Calculated properties

α-cristobalite SiO2(101) with 4.9 single silanols per nm², band of the antisymmetric C-H stretch of CH2 bonded to C and N (one mode per cell) at the reacting site after the step O-H* + Hf(NEt2)4 → O-Hf(NEt2)3* + HNEt2, 1.6 nm² cell | GGA-PBEsol (remark: not checked against measurements; the product may have lower forms; rough, from few k-points) | IR intensity per cell summed over both in-plane directions: 9.6 km/mol